Formula	Symmetry	Case	Method	Remark	Result
YPdNiIn	-	(110) film, about 9 Å thick, with Tl for the outermost In	PBEsol	-	calculated bandgap energy 0.0 eV
Ge1 Sn1 Te4	I-4	-	r2SCAN	doubtful: it relaxed to a cell whose proportions differ from the given one's by over 8%	heat of formation -0.1 eV atom⁻¹